Calculated properties

Formula; Symmetry; Functional; Computed band gap [eV]
CaAgCuF₆; #163; HSE06; 1.4
C8H9BrF3NO; P1; HSE06; 5.3
Li₄CoF₆; #63; HSE06; 5.3
CdSnSbAs; #9; HSE06; 0.2